{"compound": "Ge-for-Ga substitution at a Ga dangling bond with three N back-bonds near the interface of Si3N4 on polar GaN surfaces", "system": "distance from interface 1 0.6 Å, within GaN, (0001) Ga-face in contact with Si3N4", "method": "HSE06", "remark": "one site in one model; this method missed its lab check", "isotropic Ge-73 hyperfine coupling constant of the atom with the largest spin density, charge state +1 [MHz]": -348.5}
{"compound": "a Ge vacancy near the interface of SiO2 on Ge(001)", "system": "7.7 Å into the Ge from interface 1, at a site bonded to 4 Ge", "method": "HSE06", "remark": "one site in one model; this method missed its lab check", "isotropic Ge-73 hyperfine coupling constant of the atom with the largest spin density, charge state +1 [MHz]": -138.6}